{"formula": "aqueous species Ni(C₂H₄NO₂)₃⁻", "case": "octahedral, triplet, ligand bound by 3 amine N and 3 carboxyl O; ligand, in any protonation state: glycinate", "xc": "ωB97M-V/SMD//B3LYP-D4 with no outer waters", "highest occupied orbital eigenvalue εH [eV]": -8.781, "E(LUMO) (may correspond to a diffuse state) [eV]": 0.910, "gas-to-solution transfer energy (continuum solvent model) [kJ/mol]": -376.0, "μ about the COM [D]": 13.81}
{"formula": "unpassivated Ta(110) surface", "case": "reaction InMe3 → InMe2* + Me* (dissociative adsorption), 1.23 nm² simulation cell", "xc": "RPBE//r2SCAN+rVV10", "remark": "not checked against measurements", "adsorption energy of the reactant before it reacts (negative values mean binding) [eV]": -0.92, "product energy referenced to the separated reactants [eV]": -1.81, "energy change from the separated reactants to the product, at the best site located [eV]": -1.97}
{"formula": "Rh(100) slab, initially bare, with I surface coverage of 7.0 atoms per square nanometre", "case": "in-plane supercell area: 1.15 nm2", "xc": "RPBE//r2SCAN+rVV10", "remark": "r2SCAN+rVV10 missed its lab check on level shifts; r2SCAN+rVV10's magnetism here may be an artefact", "Φ [eV]": 3.60, "shift in work function (ΔΦ) caused by the surface modification [eV]": -1.32}
{"formula": "bare tetragonal SrTiO3(001), SrO-ended", "case": "ordered monolayer of the thiol C12H26S (R-SH → RS* + H*, R = dodecyl, H* on a surface anion), 1-molecule cell, 3.3 molecules/nm²", "xc": "rev-vdW-DF2", "number of gauche defects in the tails [per cell]": 0, "number of adsorbate–surface bonds averaged over the molecules [per molecule]": 2, "average distance from the adsorbate's S to the surface Sr atoms it is bonded to [angstrom]": 3.00}
{"formula": "clean Ru(0001) single-crystal surface", "case": "ordered monolayer of C6H6O (R-OH → RO* + ½ H2, R = phenyl)", "xc": "rev-vdW-DF2", "remark": "not checked against measurements; a small difference, which magnifies errors; at one density or more, a ring has leant over, and binds through its carbons", "ΔE per added molecule (3.17 → 3.97 molecules/nm², ΔE < 0 favorable) [eV]": -3.2, "ΔE per added molecule (3.97 → 4.54 molecules/nm², ΔE < 0 favorable) [eV]": 3.3}
{"formula": "amorphous-phase InGaZnO₄", "case": "reaction In-O + H2 → In-H + H-O of one molecule with one In-O bond, at one 2.18 Å bond picked as typical, with the attacked In bonded to 5 O, and the leaving O to 1 Ga, 1 Zn and 1 In at angles of 114° and 126° to the bond, in the product", "xc": "r2SCAN+rVV10", "remark": "a learned potential made the glass; other bonds change too; reducing the cations instead may be far more favourable", "In(attacked)–O(leaving) distance [angstrom]": 3.26, "In–H attack distance (target atom to the attacking atom of the molecule) [angstrom]": 1.97, "distance between the molecule's attacking and transferred hydrogen atoms [angstrom]": 2.02, "r(leaving O···transferred H) [angstrom]": 0.99}
{"formula": "reaction Ge(OH)F₂-GeH₃ + HF₂⁻ (Ge-Ge cleavage, aqueous, Ge cluster model)", "case": "1 M etchant, 3 more waters treated explicitly, associative channel", "xc": "ωB97M-V/C-PCM//B3LYP-D4", "remark": "this method missed its lab check; B3LYP-D4 and ωB97M-V disagree, so the saddle may be misplaced; ωB97M-V's barriers for Ge and SiGe are far above those from measured etch rates", "Gibbs free energy barrier at 25 °C (largest rise from the reactants or any preceding minimum) [kJ/mol]": 133.4, "log10 of the Eyring rate constant per bond (s⁻¹) at 25 °C and 1 M etchant": -10.6}
{"formula": "baddeleyite-type HfO₂", "case": "Lu-Al pair (Lu_Hf–Al_Hf), charge -1, spin 1/2, about C1 symmetry, nucleus: Hf with 7 O at 2.03 to 2.28 Å, 3.72 Å from the atom with the most spin", "xc": "PBEsol on HSE06 geometries", "remark": "this charge is never the stable one", "local spin population from Voronoi analysis [electrons]": 0.001}
{"formula": "Sn substituting for Zn near the a-Al₂O₃/a-InGaZn₄O₇ interface", "case": "3.7 Å into the amorphous InGaZn4O7 from interface 2, at a site bonded to 5 O, Fermi level at the VBM of amorphous InGaZn4O7, against grey Sn and hcp Zn", "xc": "r2SCAN", "remark": "one site in one model; not checked against measurements", "defect formation energy E_f for q = +2 [eV]": -2.49}
{"formula": "gallium zinc oxide (amorphous, 1 Ga per 2 Zn)", "case": "O atom (bonded to 4 Zn; 3.87 Å from the defect) at an O vacancy with one H 2.1 Å away (charge +1; as H on metal; the missing O was bonded to 3 Ga; the metals nearest to the vacant site are Ga at 1.9 Å, Ga at 2.2 Å, Ga at 2.4 Å, Zn at 2.6 Å and Zn at 2.7 Å)", "xc": "HSE06 on r2SCAN geometries", "remark": "such values missed their lab check; a learned potential made the glass", "¹⁷O quadrupolar coupling constant C_Q [MHz]": 1.14}
{"formula": "a-Si:H with 10 at.% H (H₁₂Si₁₀₈ model)", "case": "reaction Si-Si + H2S → Si-SH + H-Si of one molecule with one Si-Si bond, avg. over 3 typical bond sites", "xc": "PBE0-D3(BJ) on r2SCAN+rVV10 geometries", "remark": "the same calculation in r2SCAN+rVV10 missed its lab check on reaction energies; a learned potential made the glass; some cells of the glass have a lower form; many such bonds gave no path; at some sites the attacked bond doesn't fully break", "ΔrE relative to the infinitely separated molecule and glass, negative if exoergic [eV]": 0.61}
{"formula": "a single Ir adatom at an A step (with a square microfacet) of Pd(111)", "xc": "transition-state theory on r2SCAN+rVV10 with PBEsol's prefactor", "remark": "this method missed its lab check on barriers; the adatom is metastable, as it's lower once it enters or rearranges the surface; functionals disagree on its spin; the slab's magnetism may be an artefact; the prefactor is assumed, and may be tenfold off; only a scale, as the barrier is under 3 kT", "kex,down per path (T = 25 °C) [s⁻¹]": 9.6e+11, "kex,down per path (T = 100 °C) [s⁻¹]": 1.1e+12, "kex,down per path (T = 250 °C) [s⁻¹]": 1.4e+12, "kex,down per path (T = 400 °C) [s⁻¹]": 1.5e+12}
{"formula": "Al interstitial in a-GeS₂", "case": "defect charge 0, ensemble average over cells", "xc": "r2SCAN+rVV10 on r2SCAN geometries", "remark": "not checked against measurements; a learned potential made the glass; charge or spin leaves the guest in some cells; the guest binds to a flaw of the glass in some cells; a lower path may be missing", "Em (10 Å, from lowest-energy site) [eV]": 2.98}
{"formula": "hexagonal La2O3", "sg": "P-3m1", "case": "Al on La's site next to Y on La's site, charge -1, spin 1/2, about Cs symmetry, nucleus: Al with 4 O at 1.78 to 1.82 Å, 1 Y at 3.19 Å and 2 La at 3.24 Å, part of the defect, 3.19 Å from the atom with the most spin", "xc": "r2SCAN on HSE06 geometries", "²⁷Al quadrupolar coupling constant [MHz]": 8.47, "local spin population from Voronoi analysis [electrons]": 0.004}
{"formula": "surface obtained by adding 4.8 Cl atoms per nm² to bare Mo(110)", "case": "recoil ejection of MoCl2 from the surface, MoCl₂ with its shared ligands kicked outward normal to the surface, its Mo bonded to 10 surface Mo atoms and its Cl atoms making 4 bonds to surface Mo, Mo 1.82 Å under the uppermost atom, 0.84 nm², 0 K, one run at 9.885 eV recoil", "xc": "r2SCAN molecular dynamics", "potential energy change ΔV at 197.96 fs along the trajectory [eV]": 8.45, "potential energy change ΔV at 264.94 fs along the trajectory [eV]": 8.73}
{"formula": "InSb (F-43m) with Mg on 1.56% of the In sites (2.3×10²⁰ cm⁻³)", "case": "periodic array of neutral dopants, at the undoped r2SCAN+rVV10 lattice, no spin-orbit coupling", "xc": "LAK on r2SCAN geometries", "remark": "not checked against measurements", "band velocity at EF normalised to the undoped value after correction for band folding by the dopant array": 0.98, "spectral weight retained by the unfolded band at EF [%]": 99, "Mg character of the band at the Fermi surface [%]": 0.1, "contribution of the replaced host atom to the band at the Fermi surface before doping [%]": 0.3}
{"formula": "ordered GeSe₀.₇₅S₀.₂₅", "sg": "#2", "case": "Be substitutional on Ge (Be_Ge), ordered alloy, host site 2i (neighbors: 1 × S, 2 × Se, ⟨d⟩ = 2.53 Å)", "xc": "HSE06", "nearest-neighbour Be–S distance, charge state 0 [angstrom]": 2.02, "distance of the Be atom from the lattice site, charge 0 [angstrom]": 0.99}
{"formula": "overall reaction WF₆(g) + 3 HCHO(g) → W(s) + 3 CO(g) + 6 HF(g)", "xc": "CCSD(T) with measured sublimation enthalpies", "ΔH(298 K) of reaction [eV]": 1.70}
{"formula": "wurtzite GaN", "case": "H-F pair (Hᵢ–Fᵢ), spin state with total moment 0 μB for defect charge +2 and 1 μB for defect charge +1", "xc": "HSE06", "remark": "the same atoms are lower as another defect; it has rearranged away from the named sites; one vibration describes it poorly; from an extrapolated curve; such barriers missed their lab check, and real ones can be far lower", "ΔEb for electron capture, q = +2 (classical, from potential energy curves along the configuration coordinate) [eV]": 0.70, "Marcus-theory energy barrier to electron capture, initial charge +2 [eV]": 0.22, "hole capture barrier from Marcus theory (initial charge state +1) [eV]": 0.28}
{"formula": "AlOs", "sg": "#221", "case": "Mo substitutional on Al (Mo_Al)", "xc": "PBEsol on r2SCAN geometries", "remark": "not checked against measurements", "Mo impurity formation energy, referenced to bulk Mo and bulk Al [eV]": 0.48}
{"formula": "pristine (001) facet of monoclinic-phase ZrO₂", "case": "ordered monolayer of the thiol C18H38S (R-SH → RS* + H*, R = octadecyl, H* on a surface anion)", "xc": "r2SCAN+rVV10 on rev-vdW-DF2 geometries", "remark": "this kind of calculation missed its lab check; at one density or more, includes a rearrangement of the surface", "optimal packing density in terms of energy per molecule, comparing 2.48 and 3.73 [molecules/nm²]": 3.73}
{"formula": "uncovered (111) face of copper", "case": "C atom (bonded to O and 3 C; one of 4 alike) of intact adsorbed Hf(OtBu)4, adsorbate coverage of 0.67 per nm²", "xc": "r2SCAN ΔSCF on r2SCAN+rVV10 geometries", "remark": "its lab check passed, but had no case like this; a charge-transfer final state, so the main line may lie higher", "C 1s BE (vs. EF, one-point calibration to experiment) [eV]": 286.71}
{"formula": "zinc-blende GaP", "sg": "#216", "case": "Ir substitutional on Ga (Ir_Ga), spin state with total moment 1 μB for defect charge +1 and 0 μB for defect charge 0", "xc": "r2SCAN", "remark": "the spin is unsure; from an extrapolated curve; such barriers missed their lab check, and real ones can be far lower", "height of the crossing point above the initial-state minimum in the configuration coordinate diagram, hole capture at q = 0 [eV]": 0.11}
{"formula": "amorphous indium gallium zinc oxide with an atomic ratio of In:Ga:Zn = 3:1:1", "case": "O atom (bonded to 1 In and 2 Ga; 3.69 Å from the defect) at interstitial H (charge +1; as a hydroxyl; nearest metals Zn at 2.4 Å, Zn at 2.4 Å, In at 2.7 Å, In at 2.9 Å and Ga at 3.0 Å)", "xc": "r2SCAN", "remark": "such values missed their lab check; a learned potential made the glass", "¹⁷O quadrupolar coupling constant C_Q [MHz]": 5.54, "EFG tensor asymmetry": 0.56}
{"formula": "β-Ga₂O₃", "sg": "#12", "case": "vacancy-Ca pair (V_Ga–Ca_Ga), charge -1, spin 1/2, on the Ga site with 4 O at a mean 1.84 Å and the Ga site with 6 O at a mean 2.00 Å, about C1 symmetry, nucleus: Ga with 6 O at 1.93 to 2.18 Å, 2.18 Å from the atom with the most spin", "xc": "HSE06", "remark": "the isotropic part lacks core polarization", "smallest-magnitude principal value of the ⁶⁹Ga hyperfine tensor [MHz]": -8.23, "middle principal value of A(⁶⁹Ga) by magnitude [MHz]": -13.8, "largest-magnitude principal value of the ⁶⁹Ga hyperfine tensor [MHz]": -13.9}
{"formula": "amorphous indium gallium zinc oxide with an atomic ratio of In:Ga:Zn = 2:3:1", "case": "O atom (bonded to 1 In, 2 Ga and 1 Zn; 2.55 Å from the defect) at interstitial H (charge -1; as H on metal; nearest metals In at 2.0 Å, In at 2.0 Å, Ga at 2.6 Å, Zn at 3.2 Å and In at 3.3 Å)", "xc": "r2SCAN", "remark": "not checked against measurements; a learned potential made the glass; usually not the lowest form at this charge; without the cell's charged background, about 0.2 eV higher per unit of positive charge; with the core hole its sign may differ", "initial-state O 1s core-level binding energy shift relative to the O average in the defect-free film [eV]": 0.84, "initial-state oxygen 1s core-electron binding energy minus that of the same atom without the defect [eV]": -0.21}
{"formula": "amorphous indium gallium zinc oxide with an atomic ratio of In:Ga:Zn = 2:1:2", "case": "In atom (bonded to 6 O at 2.10 to 2.50 Å), non-defective cell, melt-quench realization 7", "xc": "HSE06 on r2SCAN geometries", "remark": "such values missed their lab check, which had only other elements; a learned potential made the glass; the sign means little, as η is near 1", "indium-115 quadrupolar coupling C_Q [MHz]": 152}
{"formula": "wurtzite-type AlN with calcium substituted on 16.7% and silicon on 16.7% of the cation sites", "case": "(0001)-oriented film at -1% biaxial strain, single Al₃₂Ca₈Si₈N₄₈ special quasirandom structure, lowest unconstrained polarization-switching path found for 48 formula units", "xc": "HSE06 on r2SCAN+rVV10 geometries", "remark": "not checked against measurements", "energy barrier to polarisation reversal, ΔEb [meV per formula unit]": 68.5}
{"formula": "freestanding (101)-oriented tetragonal Hf₀.₅Zr₀.₅O₂ (P42/nmc) thin film with a thickness of 6 cation layers", "case": "indexed on a 3.6 × 3.6 × 5.2 Å cell, Hf and Zr in alternate planes, with 2 H2O taken up on each face, doped with 2 Gd for Hf and 1 O vacancy per 45 Å² cell, dopants in the second cation layer at the face with the higher vacuum level before doping", "xc": "LDA on r2SCAN+rVV10 geometries", "remark": "not checked against measurements; includes a lasting rearrangement of the host; includes a move of the O vacancy to the surface; sensitive to the arrangement of H", "vacuum-level step of the doped film minus that of the undoped film (each as the originally higher-level face minus the other) [eV]": -1.54}
{"formula": "α-quartz SiO₂(101̄0) with a vicinal silanol density of 7.6 nm⁻²", "case": "etch step (*O)2SiF2 + HF(g) + NH3(g) → (*O)SiF3 + *OH + NH3(g) (HF breaking the Si-O back bond, with NH3 as the proton's relay; once the site has reacted with 1 HF), lateral cell size: 1.31 nm²", "xc": "HSE06-D3(BJ)//r2SCAN+rVV10", "remark": "r2SCAN+rVV10 missed its lab check on barriers; a lower path may exist", "transition-state energy minus the sum of the isolated reactant energies [eV]": -0.47, "back-reaction barrier from an intermediate [eV]": 0.10}
{"formula": "amorphous HfO₂ film on amorphous InGaZn₄O₇", "case": "Zn atom (bonded to 4 O at 1.91 to 2.07 Å; 2.3 Å from the defect's centre; 1.5 Å into the amorphous HfO2 from the interface) at an O vacancy (charge +2; 3.1 Å into the amorphous HfO2 from the interface) in a stack", "xc": "r2SCAN ΔSCF on HSE06 geometries", "remark": "atoms' shifts narrowly missed their lab check; one small model of the interface; includes a wider rearrangement of the stack", "Zn 2p binding energy shift with respect to the same atom without the defect [eV]": 0.43}
{"formula": "gadolinium-doped wurtzite GaN (33.3% of cation sites)", "case": "(0001) thin film, in-plane biaxial strain +2%, one Ga₃₂Gd₁₆N₄₈ quasirandom supercell, homogeneous ferroelectric switching along the path through the planar h-BN-like configuration", "xc": "PBEsol", "switched charge density along c divided by two (Ps) [μC cm⁻²]": 97.3}